DFT results

Task: estimate the r2SCAN+rVV10 result for W2ReMoSe8 [P-6m2] (1 + 1 superlattice).
Answer: net magnetization 0.08 μB/atom

Task: estimate the LDA result for a nanosheet of CrSe2.
Answer: net magnetization 0.71 μB/atom

Task: estimate the PBE result for MnFeCo2Pt2Ni2 [Pmmm] (2 + 2 superlattice).
Answer: net magnetization 1.44 μB/atom

Task: estimate the LDA result for CoIrAl2 [P4/mmm].
Answer: net magnetization 0.02 μB/atom

Q: What does LDA give for a nanosheet of Cr2S2Se (untwisted bilayer, S over a subsurface S site of the other layer)?
A: The net magnetization is 0.80 μB/atom.

Q: What does rev-vdW-DF2 give for a sheet of CoO2 (two layers, parallel, O over a deeper O)?
A: The net magnetization is 0.28 μB/atom.

Task: estimate the WC result for FeCo2Ni [P3m1].
Answer: net magnetization 1.58 μB/atom

Task: estimate the LDA (VWN) result for MnCoAs2P2 [P2/m] (1 + 1 superlattice).
Answer: net magnetization 0.12 μB/atom

Q: What does LDA give for CoNiCu2 [P3m1]?
A: The net magnetization is 0.52 μB/atom.

Task: estimate the PBE result for L12 Ni3Fe.
Answer: net magnetization 1.19 μB/atom
In experiments on it, the saturation moment per atom is 1.2 μB (Cu3Au type, ordered, approximate).